Calculated properties

Al6C3N2 (R-3m), at 600 K by DFT (r2SCAN) => cubic forces at classical thermal displacements percent of harmonic 19, four phonon percent of heat carrying phonons scattering 7, tunnelling percent of conductivity 4
ZnMnGa4Se8 (C2), at 300 K by r²SCAN+rVV10 => cubic forces at classical thermal displacements percent of harmonic 19, four phonon percent of heat carrying phonons scattering 9, tunnelling percent of conductivity 2
CrHfTaO6 (P42nm), at 600 K by r²SCAN+U => cubic forces at classical thermal displacements percent of harmonic 19, four phonon percent of heat carrying phonons scattering 12, tunnelling percent of conductivity 13
Ca2RuSbO6 (P21/c), at 300 K by DFT (r2SCAN) => cubic forces at classical thermal displacements percent of harmonic 17, four phonon percent of heat carrying phonons scattering 10, tunnelling percent of conductivity 8
MgSb2Se4 (C2/m), at 600 K by r²SCAN+rVV10 => cubic forces at classical thermal displacements percent of harmonic 27, four phonon percent of heat carrying phonons scattering 11, tunnelling percent of conductivity 15
HoVO4 (I41/a), at 600 K by DFT (r2SCAN) => cubic forces at classical thermal displacements percent of harmonic 20, four phonon percent of heat carrying phonons scattering 6, tunnelling percent of conductivity 15
Heusler Co2MnGa (Fm-3m), at 300 K by DFT (r2SCAN) => cubic forces at classical thermal displacements percent of harmonic 14, four phonon percent of heat carrying phonons scattering 13, tunnelling percent of conductivity 2
ZnTa2O6 (P321), at 300 K by DFT (r2SCAN) => cubic forces at classical thermal displacements percent of harmonic 15, four phonon percent of heat carrying phonons scattering 6, tunnelling percent of conductivity 15
Mg2InPN4 (Pmn21), at 600 K by DFT (r2SCAN) => cubic forces at classical thermal displacements percent of harmonic 19, four phonon percent of heat carrying phonons scattering 5, tunnelling percent of conductivity 3
Na3Ca3GaP4 (P63mc), at 600 K by DFT (r2SCAN) => cubic forces at classical thermal displacements percent of harmonic 29, four phonon percent of heat carrying phonons scattering 12, tunnelling percent of conductivity 39
LiYW2O8 (P2/c), at 300 K by DFT (r2SCAN) => cubic forces at classical thermal displacements percent of harmonic 15, four phonon percent of heat carrying phonons scattering 10, tunnelling percent of conductivity 24
LaSnSbO6 (P312), at 600 K by DFT (r2SCAN) => cubic forces at classical thermal displacements percent of harmonic 20, four phonon percent of heat carrying phonons scattering 8, tunnelling percent of conductivity 8
Bi2Hg3S2Cl8 (C2/m), at 300 K by r²SCAN+rVV10 => cubic forces at classical thermal displacements percent of harmonic 21, four phonon percent of heat carrying phonons scattering 16, tunnelling percent of conductivity 25
Al4GeO8 (C2/m), at 300 K by DFT (r2SCAN) => cubic forces at classical thermal displacements percent of harmonic 12, four phonon percent of heat carrying phonons scattering 3, tunnelling percent of conductivity 2
Bi2MgZrO6 (R3), at 300 K by DFT (r2SCAN) => cubic forces at classical thermal displacements percent of harmonic 15, four phonon percent of heat carrying phonons scattering 17, tunnelling percent of conductivity 20
Hf3SnO8 (P2), at 300 K by DFT (r2SCAN) => cubic forces at classical thermal displacements percent of harmonic 13, four phonon percent of heat carrying phonons scattering 3, tunnelling percent of conductivity 3
alpha-Rh2O3, at 300 K by DFT (r2SCAN) => cubic forces at classical thermal displacements percent of harmonic 12, four phonon percent of heat carrying phonons scattering 2, tunnelling percent of conductivity 0.00
HfZrGe2O8 (I-4m2), at 300 K by DFT (r2SCAN) => cubic forces at classical thermal displacements percent of harmonic 13, four phonon percent of heat carrying phonons scattering 4, tunnelling percent of conductivity 4
Sr2ZnBiN (P21/m), at 600 K by r²SCAN+rVV10 => cubic forces at classical thermal displacements percent of harmonic 28, four phonon percent of heat carrying phonons scattering 12, tunnelling percent of conductivity 12
AgInGeSe4 (I-4), at 600 K by r²SCAN+rVV10 => cubic forces at classical thermal displacements percent of harmonic 28, four phonon percent of heat carrying phonons scattering 24, tunnelling percent of conductivity 9
Nb3B4 (Immm), at 300 K by DFT (r2SCAN) => cubic forces at classical thermal displacements percent of harmonic 11, four phonon percent of heat carrying phonons scattering 3, tunnelling percent of conductivity 0.00
Yb2O2S (P-3m1), at 300 K by DFT (r2SCAN) => cubic forces at classical thermal displacements percent of harmonic 16, four phonon percent of heat carrying phonons scattering 6, tunnelling percent of conductivity 0.00
CaB4S7 (Pmn21), at 300 K by DFT (r2SCAN) => cubic forces at classical thermal displacements percent of harmonic 13, four phonon percent of heat carrying phonons scattering 11, tunnelling percent of conductivity 14
BaPt(BO3)2 (R-3), at 300 K by DFT (r2SCAN) => cubic forces at classical thermal displacements percent of harmonic 14, four phonon percent of heat carrying phonons scattering 8, tunnelling percent of conductivity 3